Computed values

1. triclinic Tm<sub>4</sub>B<sub>3</sub>C<sub>4</sub> [No. 2]: DFT (r2SCAN) calculated density 8.84 g/cm^3, ΔE vs. competing phases -12 meV per atom, N(E<sub>F</sub>) 0.15 per eV per atom